{"formula": "bond scission of adsorbed AlHCl that gives AlCl* and H* on nickel (111)", "xc": "harmonic transition-state theory on rev-vdW-DF2", "remark": "this method missed its lab check on barriers; the saddle is mainly another motion than the bond's breaking", "log10 of the forward rate constant in s⁻¹ (200 °C)": 10.5, "log10 of the forward rate constant in s⁻¹ (300 °C)": 10.9, "log10 of the forward rate constant in s⁻¹ (400 °C)": 11.2, "log10 of the backward rate constant in s⁻¹ (300 °C, per site at unit coverages)": 3.4}